Calculated properties

compound & symmetry & case & method & remark & result \\
\hline
gaseous W(CO)4(NCMe)⁺ & - & doublet, cation of: (acetonitrile)tetracarbonyltungsten & ωB97X-D3(BJ) & - & zero-point energy 2.171 eV \\
amorphous In-Ga-Zn oxide (In:Ga:Zn = 2:1:2) & - & O atom (neighbours Ga at 1.91 Å (which has 5 O), Zn at 1.92 Å (4 O), In at 2.06 Å (5 O); 2.33 Å from the defect) at interstitial H (charge 0; as H on metal; nearest metals Zn at 1.7 Å, Zn at 1.8 Å, In at 2.9 Å, In at 3.3 Å and In at 3.5 Å) & LAK on r2SCAN geometries & a learned potential made the glass; the structure isn't a minimum in HSE06; this form is never the stable one in HSE06 & net s spin on the atom (in its PAW sphere) 0.006 electrons; net p spin on the atom (in its PAW sphere) 0.115 electrons \\
the gas-phase dissociation AlH3(SMe2) → AlH3 + Me2S & - & - & CCSD(T)//ωB97X-D3(BJ) & not checked against measurements & bond dissociation energy at 0 K 0.88 eV \\
B-doped Si (Fd-3m, 7.7×10²⁰ cm⁻³, 1.56 at.% substitutional B) & - & without spin-orbit coupling, periodic arrangement of neutral dopant atoms, undoped bulk r2SCAN cell dimensions & TASK on r2SCAN geometries & not checked against measurements & band velocity relative to the undoped band's (corrected for the array's band folding, at the Fermi surface) 1; spectral weight kept by the unfolded band (at the Fermi surface) 99 %; share of the band on B (at the Fermi surface) 2.2 %; share of the band on the replaced atom before doping (at the Fermi surface) 1.6 % \\
gas-phase dissociative ionization e⁻ + GaMe2(OiPr) → GaMe(OiPr) + CH3⁺ + 2 e⁻ & - & - & r2SCAN-D4//ωB97X-D3(BJ) & not checked against measurements & thermochemical threshold energy at 0 K 13.07 eV \\
the reaction Mo(PF3)6(g) + 18 chd(g) → Mo(s) + 18 C6H6(g) + 6 PH3(g) + 18 HF(g) & - & chd: 1,3-cyclohexadiene & ωB97M-V with measured sublimation enthalpies & this method missed its lab check & reaction enthalpy at 298 K 6.98 eV \\
an isolated pair of neutral Ne and Se atoms & - & lowest electronic state found, classical scattering by the repulsive part of the potential, by centre-of-mass energy & scalar-relativistic r2SCAN & not checked against measurements & momentum-transfer cross section (at 100 eV) 2.75 Å²; momentum-transfer cross section (at 300 eV) 1.67 Å²; momentum-transfer cross section (at 1000 eV) 0.808 Å²; momentum-transfer cross section (at 3000 eV) 0.365 Å² \\
m-zirconium dioxide & - & hydrogen–fluorine defect pair ($\mathrm{H_{i}}$–$\mathrm{F_{O}}$), charge +1, spin 1/2, on the O site with 3 Zr at a mean 2.09 Å, about C1 symmetry, nucleus: Zr with 6 O at 2.11 to 2.21 Å and 1 F at 2.23 Å, with the most spin & DD-PBE0 on HSE06 geometries & hardly checked against measurements for such a metal; this charge is never the stable one; much of the isotropic part may be the PAW potential's error; the isotropic part is numerically unsure by about 3 MHz; the orbital term is left out, and may be large; the isotropic part lacks core polarization & isotropic ⁹¹Zr hyperfine coupling a 73.5 MHz \\
gas-phase dissociation BMe(OMe)⁺ → B(OMe)⁺ + CH3 & - & - & ωB97M-V//ωB97X-D3(BJ) & not checked against measurements & dissociation energy at 0 K 5.77 eV \\
ordered Ge$_{0.25}$Si$_{0.75}$ & P-4m2 & potassium at the silicon position ($\mathrm{K_{Si}}$), ordered alloy, Wyckoff position 2g with 2 Si and 2 Ge neighbors at an average distance of 2.38 Å & r2SCAN with HSE06 band edges & this method missed its lab check on levels & zero phonon line (electron capture at charge +1) 0.65 eV \\
neutral In–O bond hydrolysis in In(OH)F(H$_{2}$O)–OIn(OH)$_{2}$(H$_{2}$O) (In$_{2}$O$_{3}$ cluster model) in water & - & hydrolysis in pure water, 3 additional explicit water molecules & r2SCAN-D4/SMD//B3LYP-D4 & this method missed its lab check; includes the metal's uptake of water; the metal may hold too few waters; forms with a further bridge, which can be much lower, were left out & Gibbs energy of the reactant complex relative to the separated reactants (25 °C) -59.0 kJ/mol; Gibbs energy of the transition state relative to the separated reactants (In-O breaks, 25 °C) -15.1 kJ/mol; Gibbs energy of the product complex relative to the separated reactants (25 °C) -25.4 kJ/mol \\
a-InGaZnO$_{4}$ (6.9 OH/nm²) & - & surface Zn atom (bonded to 4 O, and to O of the adsorbate; 2.4 Å below the adsorbate-free surface's top heavy atom) beside the adsorbed product of the step O-AlCl2* + H2O → O-AlCl(OH)* + HCl (earlier: AlCl3 monomer binds at O-H and loses Cl as HCl), θ = 0.86 nm⁻² & HSE06 ΔSCF on r2SCAN+rVV10 geometries & its lab check passed, but had no case like this; one small patch, and a learned potential made the glass; the surface is metastable, as it has a lower form; its calibration, in a metal, may not carry over; the product may have lower forms & core-level Zn 2p3/2 binding energy (from the vacuum level of the adsorbate-free surface, calibrated to one measured line) 1025.85 eV \\
polar dissociation of an isolated TaOI molecule to TaI⁺ and O⁻ by electron impact & - & - & PBE0-D3(BJ)//ωB97X-D3(BJ) & not checked against measurements; a ground state's spin is unsure & thermochemical threshold energy at 0 K 13.72 eV \\
trimethylaluminum (TMA) adsorbed on clean Cu$_{2}$O(111) & - & adsorbed as the whole molecule, 0.81 per square nanometre & ωB97M-V//r2SCAN+rVV10 & not checked against measurements; counts from the monomer, though the vapour can be largely dimers; at best metastable, as a reacted form is lower in r2SCAN+rVV10 & adsorption energy (negative if bound) -2.63 eV \\
bare TiN(100) versus methylated amorphous SiO2 (a model of SiOCH), with 2.8 Si-CH3 and 1.4 OH per nm² & - & initial uptake of bis(ethylcyclopentadienyl)ruthenium after the inhibitor butylphosphonic acid (100 Pa; a full layer wherever it stays), precursor supplied at 10 Pa & transition-state theory on rev-vdW-DF2//r2SCAN+rVV10 (no better than guessing on published processes) & this method missed its lab check on sticking probabilities; first steps on ideal surfaces, not a film's selectivity; one patch of a glass that a learned potential made; the slab may have a lower form; this approach missed its lab check on selectivity; uptake on TiN(100) may be too low & log10 of the uptake rate on TiN(100) over that on SiOCH (150 °C) -93.8; log10 of the uptake rate on TiN(100) over that on SiOCH (250 °C) -76.1; log10 of the uptake rate on TiN(100) over that on SiOCH (350 °C) -63.8 \\
ZnO:Sb (P63mc, [Sb] = 1.2×10²¹ cm⁻³, 2.78% of Zn sites) & - & periodic dopant array, charge state q = 0, cell fixed to the undoped r2SCAN lattice, local symmetry 3m, no SOC & TASK on r2SCAN geometries & not checked against measurements; another form is close in energy, and other methods may prefer it & mean energy of the Sb p level in the conduction band (above the valence band edge) 4.00 eV; bottom of the Sb p level in the conduction band (above the valence band edge) 3.80 eV; top of the Sb p level in the conduction band (above the valence band edge) 4.12 eV; filling of the Sb p level in the conduction band 0.0 %; share on Sb of the Sb p level in the conduction band 38 % \\